formula; space group; case; functional; remark; result
La2InGe2; P4/mbm; (110) surface; r2SCAN+rVV10; -; surface energy 1.1 J/m2
Ag2BeSiO4; Pc; neutral O vacancy, O-rich; DFT-r2SCAN; -; formation energy E_f 4.3 eV
Ti2Al2N(0001); P-3m1, trigonal; slab: large; the study of adsorption in BEEF-vdW (on RPBE's structures); -; "BEEF-vdW error estimate for E_ads(H) 0.12 eV; BEEF-vdW error estimate for E_ads(N) 0.43 eV; spread of the difference between the H* and N* binding energies across the BEEF-vdW ensemble 0.33 eV"
TlBi4In6AlS18; Pm, monoclinic; -; HSE06+D3; -; calculated band gap 2.3 eV
Y2HfN3; P-3m1; -; DFT-r2SCAN; -; average volume per atom 13 Å³/atom
Pt3PbSb2(190); Cmcm, orthorhombic; -; DFT-r2SCAN; -; electron work function 4.6 eV
In7AlSb8; F-43m; (110) surface; DFT-r2SCAN; on the In3AlSb4 side of (110), nearest to Al; "DFT-r2SCAN reaction barrier for H2 dissociation starting from the free molecule and clean surface 0.94 eV; TS energy for H2 bond scission calculated with the r2SCAN meta-GGA 0.94 eV"
Mg5ZnO6; C2/m, monoclinic; -; DFT-r2SCAN; -; net spin moment 0.0 μB/atom
lanthanum(III) tungstate; C2/c, monoclinic; -; DFT-r2SCAN; -; average volume per atom 15 Å³/atom
HfAu9(001); C2/m, monoclinic; -; DFT-r2SCAN; -; surface energy 1.0 J/m2
calcium ferrite-type MgAl2O4; Pnma; (001) surface, against: GaN; band alignment (HSE06, as a correction to r2SCAN); -; "HSE06 conduction band offset relative to GaN 1.95 eV; valence-band discontinuity ΔE_v seen by holes from GaN (HSE06 hybrid functional) 2.04 eV; lower of the electron and hole barriers from GaN (HSE06, most stable facet) 1.95 eV"
indium monoselenide; P-3m1, trigonal; -; vdW-DF3-opt2; -; net spin moment 0.0 μB/atom
Al2SiB2(21-30); P63cm, hexagonal; -; DFT-r2SCAN; -; surface energy 1.7 J/m2
ZrNi6In2Ga4; P6/mmm; -; r2SCAN+rVV10; -; formation energy from the elements -0.4 eV atom⁻¹
NiRh3(001); Cmcm, orthorhombic; -; RPBE; -; adsorption energy of intact N2 (RPBE) -0.27 eV
HfTaSi; Pnma; (201) surface; DFT-r2SCAN; -; electron work function 4.1 eV